Computed values

- polar o-HfO₂ (011) (bulk Pmn2_1, free-standing slab, 4 cation layers), orientation given for a 3.4 × 5.1 × 3.8 Å bulk cell, uncapped, face labels follow the film's initial, as-cut polarization: one-shot HSE06 on r2SCAN+rVV10 orbitals and geometries (remark: not checked against measurements; the film left that phase as it relaxed, and what it became depends on the search) surface excess energy per unit area relative to the parent crystal, averaged over both sides 0.816 J/m², energy measured from that of the bulk P21/c monoclinic structure 412.7 meV per cation